crystal	case	functional	remark	segregation energy at the most stable site, relative to an interstitial site in bulk NiSi2 (negative = favourable) [eV]
interstitial F at the Σ11 symmetric tilt grain boundary (113)[1-10] in NiSi2 with the fluorite (CaF2) structure	one solute per 0.72 nm² of boundary area	r2SCAN	not checked against measurements	-2.34